Simulation summary

formula  space group  method  remark  result
Ag2In  Pmmn  DFT-PBEsol  -  volume 18 Å³ per atom
lanthanum yttrium oxide  No. 10  GAM  -  formation energy -3.0 eV per atom
Cu3Ir  No. 139  PET-MAD-S 1.6 (machine-learned potential)  -  volume 12 Å³ per atom
Ag2ZnSiS4  Pc  DFT-r2SCAN  -  lowest optical phonon at the zone centre (negative if imaginary) 34.10 cm⁻¹; mean electronic relative permittivity 5.806; long-wavelength refractive index (mean over directions) 2.410
CaIrB  P-6m2  N12  -  formation energy -0.4 eV per atom
Sn2TeSe6  No. 162  PBEsol+D3(BJ)  -  volume 24 Å³ per atom
RuPtCuAl3  No. 139  DFT-HSE06  doubtful: the cell and its end members may not have kept one structure  energy of mixing from Ru2CuAl3 and Pt2CuAl3 in the P4/mmm structure -36.94 meV/atom
SnSi5  I-4m2  GFN1-xTB (tight binding)  -  volume 23 Å³ per atom
CsLaSSe  No. 160  DFT-r2SCAN  -  calculated smallest direct gap 2.890 eV
CSi3  No. 63  DFT-PBEsol  -  density of states within about 0.2 eV of the Fermi level 0.217 states/eV per atom
AgInSeS  Pm  DFT-PBEsol  -  longitudinal speed of sound in a polycrystal 3.639 km/s; transverse speed of sound in a polycrystal 1.556 km/s; elastic Debye temperature 177.3 K
Ta3Pd2  No. 139  DFT-HSE06  -  lowest optical phonon at the zone centre (negative if imaginary) 102.1 cm⁻¹